DFT results

r2SCAN+D3(BJ) gives TeAsCl (space group P6_3mc) (under uniaxial strain of +2.4% in the [1-100] direction) an energy relative to the unstrained structure of 3.163 meV atom⁻¹ and a tension-positive uniaxial stress of 1.569 GPa. r2SCAN predicts that SnHgCu2STe2Se (space group Cm) has a crystallographic density Dx of 6.358 g/cm3, a mean nearest-neighbour distance of 2.459 angstrom, a lattice parameter a of 8.476 angstrom, a unit cell dimension b of 8.507 angstrom, a unit-cell edge length c of 7.239 angstrom and a β angle of the conventional unit cell of 125.6 °.